With LDA+U, we obtain for TiP2O6F2 (P-3, No. 147) (remark: doubtful) a hole mass (harmonic mean over directions) of 8.751 m_e.
With r²SCAN, we obtain for GeC7 (Cm, No. 8) a hole mass (harmonic mean over directions) of 0.518 m_e and an energy of mixing from Ge and C in the P63/mmc structure of 659.9 meV/atom.
With TM, we obtain for MgHfO3 (R-3, No. 148) (remark: doubtful) a hole mass (harmonic mean over directions) of 2.096 m_e.
Calculations on Mg4CdHg5S2Se8 (Pm, No. 6) with r²SCAN yield a hole mass (harmonic mean over directions) of 0.199 m_e, a median energy of the optical transitions of 4.571 eV and an energy of mixing from Mg2Cd3SSe4 and Mg2Hg3SSe4 in the R3m structure of 0.882 meV/atom.
With HLE17, we obtain for SrMgBiI (R-3m) a hole mass (harmonic mean over directions) of 0.403 m_e.
Calculations on TiPtO4 (I41md, No. 109) with r²SCAN yield a hole mass (harmonic mean over directions) of 1.444 m_e.
With PBEsol, we obtain for K2CdGeSe4 (I-4) a hole mass (harmonic mean over directions) of 0.612 m_e.
Calculations on a freestanding sheet of SrBi2O4 (R-3m, No. 166) (1 layer) with r2SCAN+D3(BJ) yield a hole mass (harmonic mean over directions) of 1.197 m_e.
Calculations on pyrite-type PtN2 with TASK yield a hole mass (harmonic mean over directions) of 0.246 m_e.
Calculations on Mg2ZnS2Se (Cmc21, No. 36) with LDA yield a hole mass (harmonic mean over directions) of 0.559 m_e.
Calculations on CdHg2S3 (Imm2, No. 44) with MS-B86bl (remark: doubtful: the gap is so narrow that the bands may be inverted) yield a hole mass (harmonic mean over directions) of 0.093 m_e.
Calculations on LaYScAlO6 (R3, No. 146) with vdW-DF-cx yield a hole mass (harmonic mean over directions) of 1.803 m_e.
With r2SCAN+SOC, we obtain for K3LaF6 (C2/m) (remark: doubtful) a hole mass (harmonic mean over directions) of 6.317 m_e.
With r²SCAN, we obtain for Al2TeSe4 (I4/m, No. 87) a hole mass (harmonic mean over directions) of 0.951 m_e.
Calculations on a freestanding sheet of WMoSSe3 (P2/m, No. 10) (2 layers) with rVV10 yield a hole mass (harmonic mean over directions) of 1.385 m_e.
Calculations on Ga4Si2SeS (I-4, No. 82) with GLLB-SC (remark: doubtful) yield a hole mass (harmonic mean over directions) of 0.256 m_e.
Calculations on Mg2CdZn2Se5 (Imm2) with N12 yield a hole mass (harmonic mean over directions) of 0.596 m_e.
With TASK, we obtain for AuAlSe2 (I-42d, No. 122) a hole mass (harmonic mean over directions) of 0.492 m_e.
Calculations on TlCrO2Cl2 (Pmm2, No. 25) with r2SCAN+rVV10 (remark: doubtful) yield a hole mass (harmonic mean over directions) of 1.181 m_e.
With TASK, we obtain for Fr3K2AgSbP (R3m, No. 160) (remark: doubtful) a hole mass (harmonic mean over directions) of 1.631 m_e.
Calculations on Al2S2Te (I41md, No. 109) with PBEsol yield a hole mass (harmonic mean over directions) of 1.722 m_e, a shear modulus (Hill average) of 20.12 GPa, a Young's modulus (Hill average) of 48.67 GPa, an elastic constant C11 of 60.48 GPa, an elastic constant C12 of 9.21 GPa and an elastic constant C13 of 14.97 GPa.
With PBEsol, we obtain for Mg2Pb3S3Se2 (R-3m, No. 166) a hole mass (harmonic mean over directions) of 0.230 m_e, a shear modulus (Hill average) of 31.65 GPa, a Young's modulus (Hill average) of 81.30 GPa, an elastic constant C11 of 97.09 GPa and an elastic constant C12 of 40.53 GPa.
With r²SCAN, we obtain for ZnHfN2 (I-42d) (remark: doubtful) a hole mass (harmonic mean over directions) of 1.090 m_e.
With MS1, we obtain for Sr6Si2SO (C2/m, No. 12) a hole mass (harmonic mean over directions) of 0.321 m_e.